[r²SCAN+SOC] (10-11)-oriented rhombohedral Ir4Rh surface (R-3m), film thickness 4.7 Å (remark: doubtful: it includes the strain energy of another functional's geometry): surface energy = 2.9 J/m2
[PET-MAD-S 1.6 (machine-learned potential)] PdAu2Zn6 (C2/m), (100) surface, 4.2 Å film: surface energy = 1.1 J/m2
[DFT (PBEsol)] (010)-oriented orthorhombic Ti3Ir2CuGaAl2 surface (Amm2), film thickness 18.6 Å: surface energy = 2.6 J/m2
[DFT (PBEsol)] (100)-oriented PbFCl-type NdSF surface, film thickness 3.9 Å: surface energy = 0.6 J/m2
[HISS] In2Al3P3Sb2 (R3m), (11-20) surface, 8.3 Å film (remark: doubtful: it includes the strain energy of another functional's geometry): surface energy = 0.6 J/m2
[DFT (PBEsol)] orthorhombic HgS (mercury sulfide) (Pmn21), (100) surface plane, film thickness 3.8 Å: surface energy = 0.1 J/m2
[r²SCAN+SOC] (010)-oriented monoclinic AgGa4Al3 surface (C2/m), film thickness 5.8 Å (remark: doubtful: it includes the strain energy of another functional's geometry): surface energy = 0.7 J/m2
[MS0] (100)-oriented tetragonal Nb2Co2In surface (P4/mbm), film thickness 7.0 Å (remark: doubtful: it includes the strain energy of another functional's geometry): surface energy = 2.3 J/m2
[DFT (PBEsol)] (110)-oriented monoclinic Pb2Sn4S3Se3 surface (P2/m), film thickness 3.6 Å: surface energy = 0.5 J/m2
[WC] (100)-oriented tetragonal Y3PSb2 surface (I4/mmm), film thickness 8.4 Å (remark: doubtful: it includes the strain energy of another functional's geometry): surface energy = 1.2 J/m2
[sX-LDA] CsMgI3 (P63/mmc), (10-10) surface, 21.1 Å film (remark: doubtful: it includes the strain energy of another functional's geometry): surface energy = 0.1 J/m2
[HSE06 hybrid DFT] (11-20)-oriented rhombohedral InGa2AlO6 surface (R-3), film thickness 5.2 Å: surface energy = 1.2 J/m2
[DFT (PBEsol)] (11-20)-oriented rhombohedral RbSmSe2 surface (R-3m), film thickness 4.3 Å: surface energy = 0.5 J/m2
[r2SCAN meta-GGA] (110)-oriented tetragonal CdSn4Te5 surface (I4), film thickness 13.9 Å (remark: doubtful: it includes the strain energy of another functional's geometry): surface energy = 0.3 J/m2
[DFT (PBEsol)] (100)-oriented tetragonal Sc2MoGa5 surface (I4mm), film thickness 9.2 Å: surface energy = 1.5 J/m2
[r2SCAN meta-GGA] (110)-oriented tetragonal Pd2NiAu surface (P4/mmm), film thickness 5.9 Å: surface energy = 1.6 J/m2
[PET-MAD-S 1.6 (machine-learned potential)] (100)-oriented tetragonal Ta2Pd surface (P4/nmm), film thickness 8.2 Å: surface energy = 2.7 J/m2
[HSE06 hybrid DFT] (10-10)-oriented hexagonal NbIrIn surface (P-62m), film thickness 20.0 Å (remark: doubtful: it includes the strain energy of another functional's geometry): surface energy = 2.2 J/m2
[r2SCAN meta-GGA] (010)-oriented monoclinic FePd2Ni6 surface (C2/m), film thickness 7.1 Å: surface energy = 2.3 J/m2
[SevenNet-l3i5 (machine-learned potential)] (110)-oriented orthorhombic V2Pd3 surface (Cmcm), film thickness 8.9 Å: surface energy = 1.6 J/m2
[HSE06 hybrid DFT] (111)-oriented cubic VCr surface (Fd-3m), film thickness 6.6 Å (remark: doubtful: it includes the strain energy of another functional's geometry): surface energy = 3.5 J/m2
[PET-MAD-S 1.6 (machine-learned potential)] (11-20)-oriented hexagonal TiNbCAs surface (P-6m2), film thickness 8.1 Å: surface energy = 2.4 J/m2
[DFT (PBEsol)] (010)-oriented monoclinic MgPb4Se5 surface (C2/m), film thickness 8.4 Å: surface energy = 0.4 J/m2
[DFT (PBEsol)] (010)-oriented orthorhombic Pb5SSe2Te2 surface (Immm), film thickness 9.3 Å: surface energy = 0.2 J/m2